Calculated properties

With HSE06, we obtain for LaLu5ScAlO12 (Cm) (remark: doubtful: it includes the strain energy of another functional's geometry) an alloy formation enthalpy from the Cm parent compounds LaLu5Al2O12 and LaLu5Sc2O12 of 24.66 meV/atom.